Computed values

At the RPBE//rev-vdW-DF2 level, the reaction Al(acac)I* → Al(acac)* + I* on Al-terminated Ni2Al3(10-11) (acac: acetylacetonate) (remark: the saddle is mainly another motion than the bond's breaking) shows an activation barrier relative to the adsorbed reactant of 0.37 eV.